Computed values

Q: What does r2SCAN give for a Ga dangling bond (backed by three N) after F addition, near the SiO<sub>2</sub>/GaN(1-100) interface (in the GaN, 0.6 Å away from interface 1) (remark: one site in one model; the site was built around H, so may be tight; a lower structure may be missing; not checked against measurements)?
A: The E<sub>b</sub> (>0 bound) vs. interstitial F at 5.2 Å in GaN, E<sub>F</sub> = E<sub>VBM</sub>(GaN) is 3.26 eV, the ΔE<sub>b</sub> (positive if bound) with respect to F_i 5.2 Å deep in the GaN, E<sub>F</sub> at midgap(GaN) is 3.26 eV and the fluorine binding energy (> 0 if bound) relative to the interstitial 5.2 Å within GaN, E<sub>F</sub> at the CBM of GaN is 3.07 eV.

Task: estimate the optB88-vdW//rev-vdW-DF2 result for CF<sub>3</sub>CO* → CCF<sub>3</sub>* + O* on Rh(100) (remark: the same calculation in rev-vdW-DF2 missed its lab check).
Answer: reaction barrier measured from the adsorbed reactant 1.01 eV

Task: estimate the ωB97M-V/C-PCM//B3LYP-D4 result for the aqueous cleavage of the Si-O bond of Si(OSiH3)(OH)2-OSiH3 (a cluster model of SiO2) by acid hydrolysis with H3O⁺ (no further explicit waters, etchant at 1 mol/L, associative path) (remark: this method missed its lab check; the change with temperature is unreliable; with so few waters the barrier may be far off).
Answer: decadic logarithm of the Eyring–Polanyi rate per bond in s⁻¹ at 80 °C with etchant at 1 mol dm⁻³ 4.2 and decadic logarithm of the Eyring–Polanyi rate per bond in s⁻¹ at 160 °C with etchant at 1 mol dm⁻³ 5.1

Q: What does HSE06 ΔSCF on r2SCAN+rVV10 geometries give for an Al atom (bonded to 2 C and Cl, and to Ge of the surface) of intact adsorbed AlMe2Cl on bare Si0.5Ge0.5(100), with buckled dimers (p(2×2)) (coverage 0.82 per nm²) (remark: its lab check passed, but had no case like this; one random arrangement of the alloy; its calibration, in a metal, may not carry over; at best metastable, as a reacted form is lower)?
A: The BE(Al 2p3/2) relative to E<sub>vac</sub> of the surface prior to adsorption (single-line experimental calibration) is 77.88 eV.